Formula; Symmetry; System; Method; Remark; Result
MoOCl4* → MoCl4* + O* on Mo(110) precovered with 3.6 C2H5/nm²; -; 1.12 nm² cell; harmonic transition-state theory on rev-vdW-DF2; "this method missed its lab check on clean surfaces' barriers; the layer rearranges into a higher form than its reference, and a lower one may exist; an adsorbed state may be short-lived; it may split as it lands; the barrier may be too high, as the path starts above the reactants' lowest state; may be too fast, as any rise to the separated fragments isn't counted"; "log10 of the rate constant of the forward reaction in s⁻¹ at 200 °C 6.9; log10 of the rate constant of the forward reaction in s⁻¹ at 300 °C 7.9; log10 of the rate constant of the forward reaction in s⁻¹ at 400 °C 8.6"
single Sn atom on freestanding h-BN monolayer with a 21.8° tilt grain boundary of pentagon-heptagon (5-7) pairs containing N-N bonds; -; -; rev-vdW-DF2 on r2SCAN+rVV10 geometries; not checked against measurements; "E_b(top→bottom) through the sheet, referenced to the landing site 4.06 eV; E_a for penetration of the sheet from below, from the landing site 4.06 eV"
hydroxylated monoclinic HfO2(001), with 7.6 bridging OH per nm²; -; "C atom (in C9H24HfN3; bonded to 3 H and C; one of 3 alike) of the adsorbed product of the step O-H* + Hf(NEtMe)4 → O-Hf(NEtMe)3* + HNEtMe, coverage 0.95 per nm²"; r2SCAN on r2SCAN+rVV10 geometries; the product may have lower forms; "Bader atomic charge q(C) in the electronic ground state 0.04 e; atoms-in-molecules (AIM) charge on C with the core vacancy present and its charge counted -1.12 e; core-hole-induced increase in the adsorbate's Bader electron count (overestimates CT) 0.15; spread of the C 1s initial-state shifts across like atoms (highest minus lowest) 0.29 eV"
MoCl5 on clean CoSi2(111) with a Si-Co-Si trilayer termination; -; coverage 0.91 per nm², intact; vdW-DF2; "not checked against measurements; at best metastable, as a reacted form is lower in r2SCAN+rVV10"; adsorption energy (negative if bound) -1.45 eV
amorphous Ta2O5 with 4.7 OH/nm²; -; "reaction Hf(NMe2)4 → HfC8H24N4(H2)* (in which the surface's O-H bond parts, with what it took from the surface in brackets; Hf(NMe2)4 = tetrakis(dimethylamido)hafnium) at a full inhibitor layer of trimethoxy(propyl)silane (bound by Si(nPr)(OMe)3 + H* → SiC5H13O2* + CH4O; 1.6 per nm²), less one molecule per cell,, 1.27 nm² cell"; HSE06-D3(BJ)//r2SCAN+rVV10; "not checked against measurements; one patch of a glass that a learned potential made; the slab has a lower form"; reaction energy before product desorption, relative to the separated reactants -1.78 eV
the gas-phase reaction Al(C2H5)2(EtCp) → AlH(C2H5)(EtCp) + C2H4; -; -; ωB97M(2)//PBE0-D3(BJ); the same calculation in ωB97M-V missed its lab check on main-group barriers; ΔH‡ at 298 K for one step 167.8 kJ/mol
Al/1H-WS2 free-standing monolayer with a four-S vacancy cluster made of two adjacent empty columns (one Al atom); -; where it lands; r2SCAN+rVV10; -; "net Bader charge of Al 1.11 e; Hirshfeld spin moment of Al 0.64 Bohr magnetons; total magnetization 1 Bohr magnetons; shortest Al–W distance d_min 2.60 angstrom"
zinc-blende GaSb; F-43m; As on Ga's site; HSE06 hybrid DFT; a further charge may be stable; lowest stable net charge 0.00 e
ZrO2:Ni (Pca2₁, 3.12% cation-site substitution, 1.56% of O sites vacant for charge balance); -; stress-free, one quasi-random Zr31NiO63 cell, single domain, axis 1 the long one and 3 along the polarization as counted from fluorite; DFT (PBEsol); not checked against measurements; "C11 344 GPa; C22 360 GPa; C33 357 GPa; C23 125 GPa; C13 111 GPa; C12 139 GPa"
cubic boron monophosphide; -; As atom occupying a P lattice site, with the pure elements as reservoirs; r2SCAN with HSE06 band edges; not checked against measurements; "formation energy for E_F in the middle of the band gap 0.87 eV; stable charge state q at midgap E_F 0.00 e"
scandium monogermanide; Cmcm; r2SCAN structure, axes c < a < b; r2SCAN + spin-orbit coupling + Boltzmann transport with a constant relaxation time; "the same calculation in r2SCAN missed its lab check on Hall coefficients for a constant mean free path; so anisotropic that a polycrystal's value can lie far from the mean"; "weak-field ordinary Hall coefficient at 295 K with the magnetic field along the a axis -0.686 ×10⁻¹⁰ m³/C; normal Hall coefficient at 295 K (low field along b, negative for n-type conduction) 4.72 ×10⁻¹⁰ m³/C; weak-field ordinary Hall constant at 295 K for a c-axis field (positive if hole-like) 9.75 ×10⁻¹⁰ m³/C; directionally averaged low-field Hall coefficient R_0 at T = 295 K 4.59 ×10⁻¹⁰ m³/C"
gaseous Mo(EtCp)(CO)2; -; name: dicarbonyl(ethylcyclopentadienyl)molybdenum; ωB97M-V without VV10//ωB97X-D3(BJ); not checked against measurements; mean static electronic polarisability 22.1 Å^3
TiSi2-type titanium digermanide; -; averaged over orientations, single crystal with fully diffuse surfaces, with a the shortest axis and c the longest; RPBE + a Boltzmann size-effect model; "not checked against measurements; its bulk resistivity comes from a calculation that missed its lab check"; "ρ_film (5 nm, 295 K) 30.4 micro-ohm cm; ρ_film (10 nm, 295 K) 23.3 micro-ohm cm; ρ_film (20 nm, 295 K) 19.5 micro-ohm cm; ρ_film (50 nm, 295 K) 17.3 micro-ohm cm"
amorphous HfO2 film on a monolayer of WSe2; -; "Se atom (bonded to 3 W at 2.51 to 2.52 Å; 1.6 Å into the monolayer WSe2 from the interface) in a stack"; HSE06 ΔSCF on HSE06+D3(BJ) geometries; "atoms' shifts narrowly missed their lab check; one small model of the interface"; core-level Se 3d binding-energy shift (relative to the mean line inside the monolayer WSe2) 0.01 eV
Ti(C2H5)CpCl2 adsorbed on Al-terminated γ-TiAl(110); -; -; RPBE//rev-vdW-DF2; the same calculation in rev-vdW-DF2 missed its lab check; formation energy relative to Ti(s), CH4(g), HCl(g) and H2(g) 5.28 eV
bare α-Al2O3(0001); -; ordered monolayer of the thiol C12H10S (R-SH → RS* + H*, R = biphenyl-4-yl, H* on a surface anion), 5.11 molecules per nm², 2 per cell; r2SCAN+rVV10 on rev-vdW-DF2 geometries; not checked against measurements; SAM formation energy per molecule vs the unfunctionalized surface and gas-phase precursor (negative if exothermic) -2.00 eV
amorphous InGaZnO4; -; O atom (bonded to 1 Ga and 3 Zn at 1.89 to 2.00 Å), defect-free, quenched sample 6; r2SCAN with semicore states; "such values missed their lab check; a learned potential made the glass; the sign means little, as η is near 1"; C_Q (e²qQ/h) of ¹⁷O 1.92 MHz
Zr(NMe2)4 adsorbed on β-Si3N4(0001) with 6.0 F and 6.0 NH per nm²; -; coverage 0.67 per nm², intact; HSE06-D3//r2SCAN+rVV10; "not checked against measurements; at best metastable, as a reacted form is lower in r2SCAN+rVV10"; adsorption energy (negative if bound) -0.76 eV
gas-phase DEA reaction LuCl2 + e⁻ → LuCl + Cl⁻; -; -; ωB97M-V//ωB97X-D3(BJ); not checked against measurements; thermochemical onset at 0 K 0.75 eV
a-GaZnO (Ga:Zn = 1:1); -; "O atom (bonded to 1 Ga and 3 Zn; 3.09 Å from the defect) at an O vacancy (charge 0; the missing O was bonded to 1 Ga and 3 Zn; nearest metals Zn at 1.5 Å, Ga at 1.7 Å, Zn at 1.8 Å, Zn at 2.5 Å and Ga at 3.3 Å)"; r2SCAN meta-GGA; "such values missed their lab check; a learned potential made the glass"; "C_Q (e²qQ/h) of ¹⁷O -2.43 MHz; asymmetry parameter η of the electric field gradient tensor 0.82"
clean SrO-terminated (001) surface of tetragonal SrTiO3; -; etch step CF4(g) → CF3 (on 1 O and 1 Sr) + F (on 4 Sr and 1 Ti) (CF4 breaking its C-F bond), 1.21 nm² cell; ωB97M-V//r2SCAN+rVV10; not checked against measurements; "energy barrier from the adsorbed state 1.70 eV; relative energy of the transition state, with the separated reactants as zero 1.42 eV; reverse barrier 4.77 eV; overall activation energy, taken as the largest climb from any state to a later one 1.70 eV"
gas-phase dissociative electron attachment e⁻ + Ru(EtCp)Et(CO)2 → RuEt(CO)2⁻ + EtCp; -; -; ωB97M-V//ωB97X-D3(BJ); not checked against measurements; thermochemical onset at 0 K 2.25 eV
gas-phase reaction CoCp(CO) + SiH(OSiH3)3 → CoH(Si(OSiH3)3)Cp(CO); -; "second reactant: a molecular model of a hydride; surface modeled: silica"; collision-limit rate theory on ωB97M-V//ωB97X-D3(BJ); "not checked against measurements; no saddle was found, and the real rate may be far lower; needs a change of spin, so may be far slower; the bond is only partly broken in the product"; "log10 of the upper-bound rate coefficient in cm³/(molecule·s) at the high-pressure limit (HPL) for the singlet route at 100 °C -9.6; log10 of the upper-bound rate coefficient in cm³/(molecule·s) at the high-pressure limit (HPL) for the singlet route at 200 °C -9.6; log10 of the upper-bound rate coefficient in cm³/(molecule·s) at the high-pressure limit (HPL) for the singlet route at 300 °C -10.0; log10 of the upper-bound rate coefficient in cm³/(molecule·s) at the high-pressure limit (HPL) for the singlet route at 400 °C -10.8"
Ir–Ir pair (neutral atoms, isolated); -; lowest electronic state found, relative to the separate atoms; scalar-relativistic r2SCAN; "not checked against measurements; lacks spin-orbit coupling, which matters here"; "pair interaction energy at an interatomic distance of 1.8 Å 0.442 eV; pair interaction energy at an interatomic distance of 2 Å -3.429 eV; pair interaction energy at an interatomic distance of 2.2 Å -4.129 eV"